Ge1 K1 Se3 Tl1 in C2/m | r2SCAN+rVV10 | centre of gravity of the occupied Ge 4s states with respect to the top of the valence band: -9.36 eV | Ge 4p electron count per atom (filled states): 2.3 | Se 4p electron count per atom (filled states): 4.6 | centre of gravity of the occupied Se 4p states with respect to the top of the valence band: -1.89 eV
Sb4S5Cl2 in Pnma | r2SCAN+rVV10 | centre of gravity of the occupied Cl 3p states with respect to the top of the valence band: -2.96 eV
Ag2 Cd1 P2 S6 in C2/c | r2SCAN+rVV10 | centre of gravity of the occupied S 3p states with respect to the top of the valence band: -2.69 eV
Br6 Hg2 Rb2 U1 in C2/m | r2SCAN+rVV10 | centre of gravity of the occupied U 5f states with respect to the top of the valence band: -0.72 eV | Br 4p electron count per atom (filled states): 5.4 | centre of gravity of the occupied Br 4p states with respect to the top of the valence band: -2.61 eV
KYCdCl6 in P-31c | r2SCAN+rVV10 | centre of gravity of the occupied Cl 3p states with respect to the top of the valence band: -1.03 eV
Ba1 La2 Te4 in Cmcm | r2SCAN+rVV10 | centre of gravity of the occupied Te 5s states with respect to the top of the valence band: -9.85 eV | Te 5p electron count per atom (filled states): 4.8 | centre of gravity of the occupied Te 5p states with respect to the top of the valence band: -1.48 eV
Br5 Mn1 Sn1 Tl1 in C2/c | r2SCAN+U+rVV10 | centre of gravity of the occupied Sn 5s states with respect to the top of the valence band: -5.03 eV | Sn 5p electron count per atom (filled states): 1.4 | Br 4p electron count per atom (filled states): 5.5 | centre of gravity of the occupied Br 4p states with respect to the top of the valence band: -2.46 eV
Cl6 Cr1 Gd1 in C2 | r2SCAN+U+rVV10 | centre of gravity of the occupied Cl 3p states with respect to the top of the valence band: -1.73 eV